Calculated properties

Calculations on Rb₂LiTcO₄ in I-4, No. 82 with PBEsol (remark: without LO-TO splitting) yield a highest zone-center phonon frequency of 801 cm⁻¹.